PBEsol+D3 run on ordered Al0.5In0.5N (Pm, No. 6), Pm ordered phase, 44% dissimilar pairs finished: computed VBM–CBM gap = 1.65 eV; vs lab value: Al0.5In0.5N (alloy, wurtzite, P63mc): optical gap 2.56 eV (film, sputtered on sapphire, degenerate n-type 10^20-10^21 cm-3, Burstein-Moss shifted)
MACE-MPA-0 (machine-learned potential) run on ordered ZnS0.25Se0.5Te0.25 (Pmm2, No. 25) finished: bulk modulus B0 = 53 GPa
HSE06@PBE run on tetragonal magnesium fluoride finished: computed VBM–CBM gap = 9.46 eV; vs lab value: band gap 12.0 eV
DFT-LDA run on antiperovskite ZnCNi3, (001) plane strained biaxially by +1% finished: volume = 10.2 Å3/atom
DFT (PBE) run on C11b tungsten disilicide finished: average DOS within approximately ±0.2 eV of the Fermi level = 0.088 states/eV per atom
rigid-ion Morse (force field) run on ordered Mg0.2Zn0.8O (Cm, No. 8), (100) plane strained biaxially by -1% finished: E_strain = 1.271 meV atom⁻¹, mean in-plane stress (negative in compression) = -1.723 GPa
r2SCAN meta-GGA run on ordered In0.75Ga0.25Te (I422, No. 97), under an applied pressure of 1 GPa finished: a = 8.336 angstrom, c = 7.129 angstrom, volumetric mass density = 6.199 g cm⁻³, average nearest-neighbor distance = 2.998 angstrom, minimum distance from Ga to its nearest neighbors = 3.527 angstrom, d_max from Ga to its first coordination shell = 3.565 angstrom
DFT (PBEsol) run on Ge3Si (Cm), +3% biaxial strain in the (001) plane, other dimensions held finished: mean in-plane stress (negative in compression) = 4.725 GPa
HSE06@PBE run on CdSn5S6 (Cmm2, No. 35) finished: computed lowest direct band-gap energy E_dir = 0.752 eV
DFT (PBE) run on Ru4PtCu4Al3 (Cm) finished: magnetic moment = 0.06 μ_B/atom
HSE06@PBE run on MgZnSnO4 (Imma, No. 74) finished: computed VBM–CBM gap = 3.34 eV
DFT (PBEsol) run on Ta3C2Si (P63/mmc, No. 194) finished: volumetric mass density = 13.04 g cm⁻³, average nearest-neighbor distance = 2.267 angstrom, a = 3.124 angstrom, c = 17.92 angstrom, average first-shell bond length around the Ta site = 2.200 angstrom
PW91+SOC run on silicon (Si) (Pm-3m, No. 221) finished: average DOS within approximately ±0.2 eV of the Fermi level = 0.432 states/eV per atom, Fermi-surface average of vF = 12.97 10⁵ m/s
DFT-LDA run on AuAlSe2, free-standing 2D crystal, biaxial in-plane strain ε = +3% finished: computed lowest direct band-gap energy E_dir = 0.983 eV
DFT-LDA run on Pt3TeSe5 (P3m1) finished: volume = 20.5 Å3/atom
rev-vdW-DF2 run on Pt3SSe5 (P3m1), +1% biaxial strain in the (0001) plane finished: average DOS within approximately ±0.2 eV of the Fermi level = 0.225 states/eV per atom, E_strain = 2.326 meV atom⁻¹, mean in-plane stress (negative in compression) = 1.738 GPa